Simulation summary

| formula | space group | system | method | remark | result |
|---|---|---|---|---|---|
| monoclinic Ba<sub>5</sub>Mg (110) surface | C2/m | 8.3 Å film | PET-OMat-S (machine-learned potential) | - | surface energy σ 0.32 J/m2 |
| monoclinic Sr<sub>2</sub>SiO<sub>4</sub> | P2<sub>1</sub>/m | - | PBEsol | doubtful | direction-averaged hole mass m<sub>h</sub> (harmonic mean) 3.103 m_e |
| Zr5In | Cmmm | (010) surface, 20.4 Å film | r²SCAN+D3(BJ) | - | calculated bandgap energy 0.00 eV |
| α-FeSO<sub>4</sub> | - | neutral O-site vacancy (V<sub>O</sub>) (2-fold site), 36-atom cell | HISS | doubtful | calculated maximum gap around the Fermi energy 5.132 eV |